Calculated properties

Si3As3N in P63/m, (0001) surface, 3.8 Å film | PBEsol+D3(BJ) | ionization energy: 5.65 eV
rhombohedral Au5Sb in R32, no. 155 | GGA-PBEsol | lattice constant a: 5.193 Å | lattice constant c: 13.96 Å
tetragonal Na2CdSnS4 in I-42m, no. 121, (001) face, 16.4 Å thick film | r²SCAN | ionization energy: 6.47 eV
monoclinic RuNiGeSi in P2_1, no. 4 | PET-OMat-S (machine-learned potential) | volume: 13.0 Å³/atom
rhombohedral CdHgZn3S5 in R3m, no. 160, (11-20) face, 3.9 Å thick film | GGA-PBEsol | electron affinity: 3.85 eV
monoclinic BaSiN2 in P2_1/c, no. 14, sulfur at the nitrogen position (S_N) (4-fold site), sublattice concentration 1/16 | GGA-PBE | substitution energy: 2.28 eV
monoclinic Sc2InGaN4 in P2_1/m, no. 11, (010) face, 7.9 Å thick film | GGA-PBEsol | ionization energy: 4.06 eV
hexagonal LiC12 in P6/mmm, no. 191 | PBE+D3(BJ) | calculated band gap: 0.00 eV; vs expt.: band gap = 0 eV (a metal, no gap)